First-principles data

Task: estimate the LAK on r2SCAN geometries result for an In atom (bonded to 4 O; 3.94 Å from the defect) at an O vacancy (charge 0; the missing O was bonded to 1 In, 1 Ga and 1 Zn; nearest metals Zn at 1.7 Å, In at 1.7 Å, Ga at 2.8 Å, In at 3.1 Å and Ga at 3.3 Å) in amorphous InGaZnO4 of low density (5.24 g/cm³) (remark: such values missed their lab check, which had only other elements; a learned potential made the glass; the sign means little, as η is near 1).
Answer: ¹¹⁵In nuclear quadrupole coupling constant (C_Q) 278 MHz